We ran rev-vdW-DF2 on TlAl3P2S2 (Amm2) and found that its density is 3.75 g/cm³ and its energy above competing phases is 57 meV/atom.